{"compound": "beta-Si3N4", "system": "Hf_Si-C_Si, charge +1, C1 symmetry, local vibrational mode: the 2nd highest of 3", "method": "DFT (r2SCAN)", "isotope shift of the harmonic wavenumber (¹³C in place of ¹²C at the defect's C) [cm-1]": -30.7}
{"compound": "2H-MoS2", "system": "Cl_S-C_S, 2H polytype, at the measured lattice, charge -1, C3v symmetry, local vibrational mode: the 2nd highest of 2", "method": "DFT (r2SCAN)", "isotope shift of the harmonic wavenumber (¹³C in place of ¹²C at the defect's C) [cm-1]": -21.0}
{"compound": "bixbyite In2O3", "space_group": "Ia-3", "system": "N on O's site next to Si on In's site, charge +3, C1 symmetry, local vibrational mode: the 5th highest of 6, mostly of atoms other than the defect's N and Si, in a phonon gap", "method": "DFT (r2SCAN)", "remark": "its lab check passed, but had no case like this", "isotope shift of the harmonic wavenumber (³⁰Si in place of ²⁸Si at the defect's Si) [cm-1]": -1.0}
{"compound": "alpha-Al2O3", "space_group": "R-3c", "system": "Ga on Al's site next to interstitial H, charge +1, C1 symmetry, local vibrational mode: the 3rd highest of 3, a bend or wag of H across its bond to O", "method": "DFT (r2SCAN)", "remark": "may lie within the host's longitudinal optical band", "isotope shift of the harmonic wavenumber (¹⁸O in place of ¹⁶O at an O 0.99 Å from the defect's H) [cm-1]": -4.8}